Q: What does r²SCAN give for the PrPd2Si2(102) surface (I4/mmm)?
A: The γ_surf is 1.41 J m-2.

Task: estimate the r2SCAN+rVV10 with HSE06 band edges result for a film of Gd3BiO3(100) on KMgF3(100) (remark: 4f levels left out).
Answer: VBM of Gd3BiO3 relative to KMgF3 7.86 eV and CBM of Gd3BiO3 relative to KMgF3 -1.31 eV

Task: estimate the r2SCAN+rVV10 result for Nb3Se4(10-10)/PdTe2(0001).
Answer: work of separation W_sep 1.07 J m-2, minimum interfacial distance 2.87 Å and junction contact potential -1.21 eV

Q: What does r²SCAN give for HfMoP (P-62m)?
A: The D_calc is 10.83 g/cc, the energy relative to competing phases is -76 meV/atom, the crystal binding energy relative to isolated atoms is 6.16 eV per atom and the electronic DOS g(E_F) is 0.33 per eV per atom.

Task: estimate the r2SCAN+rVV10 with HSE06 band edges result for a film of ZnSe(110) on MgGeP2(101), lattice match 2.
Answer: VBM of ZnSe relative to MgGeP2 -0.207 eV and CBM of ZnSe relative to MgGeP2 0.0493 eV

Task: estimate the r2SCAN+rVV10 with HSE06 band edges result for Fm-3m LaTe(100) on Pnma YScO3(100) (remark: this method failed a lab check: a barrier's change between two metals on one substrate).
Answer: Φ_Bn 1.90 eV and Φ_Bp 4.40 eV

Q: What does r2SCAN+rVV10 give for BaMoO4(101)/SnO2(101)?
A: The work of separation W_sep is 1.00 J m-2, the minimum interfacial distance is 2.09 Å and the interface dipole potential is -2.28 eV.

Q: What does r2SCAN+rVV10 with HSE06 band edges give for I-42d CuGaSe2(110) on F-43m BeTe(110)?
A: The VBM of CuGaSe2 relative to BeTe is -0.122 eV and the CBM of CuGaSe2 relative to BeTe is -1.14 eV.